First-principles data

TASK gives interstitial H near the interface of amorphous SiO2 on amorphous InGaZnO4 (model 2) (0.4 Å into the amorphous SiO2 from interface 2, bonded to 1 O at charge +1, bonded to 1 Zn at charge -1) (remark: one site in one model; shallow levels aren't counted; its depth differs with its charge) a stable defect charge at EF − EV = 0, with EV that of a-InGaZnO4 of 1 e and an equilibrium defect charge in the n-type limit, EF = EC of amorphous InGaZnO4 of -1 e.